aluminum [Fm3̄m], (111) slab, 20.9 Å thin film / PBE / work function φ: 3.84 eV [experiment: work function = 4.25 eV (single crystal, (111) face, clean surface)]
TiSi2-type titanium digermanide, (010) slab, 10.7 Å thin film / WC / work function φ: 4.47 eV
L12 Fe3Ni [Pm-3m], (111) surface, 6.0 Å film / PBEsol / work function φ: 5.01 eV
Ni₂AuInBi [P3m1], (112̄0) slab, 8.7 Å thin film / PBEsol / work function φ: 4.49 eV
HfPtSi₂ [Pmc2₁], (010) slab, 13.6 Å thin film / LDA / work function φ: 3.16 eV
C54 TiSi2 [Fddd], (001) surface, 10.6 Å film / PBEsol / work function φ: 3.75 eV [experiment: TiSi2 (Fddd): work function = 3.95 eV]
zirconium disulfide, neutral vacancy on the S sublattice in a sheet, supercell of 36 atoms / r2SCAN / work function φ: 5.07 eV
TaRuNiAl [P4mm], (110) slab, 10.7 Å thin film / PBE / work function φ: 4.45 eV